Simulation summary

We ran r²SCAN on Cu5 Hf3 (P4/mmm, No. 123) and found that its absolute local spin moment on Hf including SOC is 0.15 Bohr magnetons.
When Lu1 O3 Sc1 (Pnma, No. 62) is calculated with GW (G0W0@r2SCAN), the calculated electronic band gap is 7.18 eV.
When F8 Mg2 Na1 Ti1 (Cmmm, No. 65) is calculated with r2SCAN+U shifted to the HSE06 gap, the direct absorption edge (α = 1 μm⁻¹) is 7.28 eV, the calculated absorption threshold measured from the band-gap energy is 3.93 eV, the direct absorption edge (α = 10 μm⁻¹) is 7.99 eV, the α at 589 nm (direct transitions only) is 0.00 per μm and the photovoltaic efficiency limit of a 0.5 μm film from direct optical transitions is 0.0 %.
When Al1 Ir2 La1 Sc1 (I4̄m2, No. 119) is calculated with r²SCAN, the V_zz(La) is 9.53 ×10²¹ V/m², the asymmetry parameter η of the La EFG tensor is 0.00, the absolute value of eQV_zz/h at the lanthanum nucleus is 47.5 MHz, the highest La NQR frequency is 10.2 MHz, the V_zz(Sc) is 2.27 ×10²¹ V/m² and the asymmetry parameter η of the Sc EFG tensor is 0.00.